First-principles data

V6TeSe3 (Amm2) by PET-OMat-S (machine-learned potential) (remark: doubtful: it includes the strain energy of another functional's geometry) → ΔH_mix relative to V3Te2 (I4/mmm) and V3Se2 (I4/mmm) -2.098 meV/atom